DFT results

According to hybrid DFT (HSE06), tetragonal Mg₄KPAs₂ (space group #123) (remark: without LO-TO splitting) has a maximum zone-center phonon frequency (no LO-TO splitting) of 328 cm-1.
According to DFT (PBEsol), γ-zirconium monohydride (+1.6% (001) biaxial strain, out-of-plane dimension fixed) (remark: without LO-TO splitting) has a maximum zone-center phonon frequency (no LO-TO splitting) of 1295 cm-1.
At the DFT (PBEsol) level, tetragonal HgK₂SiTe₄ (space group #121) (remark: without LO-TO splitting) shows a maximum zone-center phonon frequency (no LO-TO splitting) of 332 cm-1.
At the HSE06+D3(BJ) level, monoclinic CH₄As₂Te (space group #14) (remark: without LO-TO splitting) shows a maximum zone-center phonon frequency (no LO-TO splitting) of 2212 cm-1.
At the rVV10 level, triclinic C₃₄H₂₆ (space group #2) (remark: without LO-TO splitting) shows a maximum zone-center phonon frequency (no LO-TO splitting) of 3118 cm-1.
According to rVV10, triclinic C₁₆H₂₀S₂ (space group #2) (at 4 GPa) (remark: without LO-TO splitting) has a maximum zone-center phonon frequency (no LO-TO splitting) of 3155 cm-1.
According to MACE-MPA-0 (machine-learned potential), Li2RhGa (space group F-43m) (-2.4% biaxial strain in the (001) plane) (remark: without LO-TO splitting) has a maximum zone-center phonon frequency (no LO-TO splitting) of 425 cm-1.
At the PET-OMat-S (machine-learned potential) level, trigonal CdHg₂Te₃ (space group #164) (remark: without LO-TO splitting) shows a maximum zone-center phonon frequency (no LO-TO splitting) of 94 cm-1.
According to DFT (r2SCAN), UCo2 (space group Fd-3m) (remark: doubtful; without LO-TO splitting) has a maximum zone-center phonon frequency (no LO-TO splitting) of 352 cm-1.
At the DFT (PBEsol) level, tetragonal Al₃CoRh₂ (space group #123) (remark: without LO-TO splitting) shows a maximum zone-center phonon frequency (no LO-TO splitting) of 408 cm-1.
According to DFT (PBEsol), cubic GeHf₅N₈ (space group #216) (remark: without LO-TO splitting) has a maximum zone-center phonon frequency (no LO-TO splitting) of 820 cm-1.
At the rev-vdW-DF2 level, rhombohedral TiSHCl (space group #160) (remark: without LO-TO splitting) shows a maximum zone-center phonon frequency (no LO-TO splitting) of 1294 cm-1.